DFT results

Within r2SCAN+rVV10, Cs₂(SH)(SeH) [P4/m] is found to have a formation energy of -0.9 eV per atom.
Cu2O [P21/m] was studied in r2SCAN+U+rVV10, where its calculated band gap equals 0.9 eV. Experiment gives Cu2O (phase not stated) a band gap of 2.17 eV (yellow exciton series limit).
A (001) slab of Mn₂Al₂Si [P4/nmm] (slab: large) was studied in the study of adsorption in BEEF-vdW (on RPBE's structures), where its spread of the adsorption energy of H over BEEF-vdW's ensemble equals 0.08 eV, its spread of the adsorption energy of S over BEEF-vdW's ensemble equals 0.14 eV and its spread of the adsorption energy of H less that of S over BEEF-vdW's ensemble equals 0.17 eV.
InGa₂AlO₆ [Pna2₁] was studied in r2SCAN+rVV10, where its calculated band gap equals 3.1 eV.
Within r²SCAN, CaRu₂O₆ [P-31m] is found to have a density of 4.93 g/cm³, an energy above competing phases of -43 meV/atom and a cohesive energy of 5.18 eV/atom.
Within r²SCAN, Ba₂BiO₂(AsO₄) [Cmc2₁] is found to have a formation energy of -2.2 eV per atom.
A (110) slab of K₂PdTe₂ [Immm] was studied in r2SCAN+rVV10, where its surface energy equals 0.3 J/m².
A (101) slab of Nd₆O₇Se₂ [P2/m] was studied in r²SCAN, where its adsorption energy of whole CH4 in r2SCAN equals -0.21 eV.
Ti₅Ru₁₀Sn₂Si₃ [C2/m] was studied in r2SCAN+rVV10, where its shear modulus equals 140 GPa and its Young's modulus equals 354 GPa.
LaRu2SbN [Cmcm] was studied in r²SCAN, where its net magnetic moment equals 0.0 μB per atom.
Within r²SCAN, KNa₂PO₄ [I-42m] is found to have a density of 2.70 g/cm³, an energy above competing phases of -3 meV/atom and a cohesive energy of 4.60 eV/atom.
Within r²SCAN, a (20-21) slab of Sc₂CoAl₃ [P6₃/mmc] is found to have a surface energy of 1.6 J/m².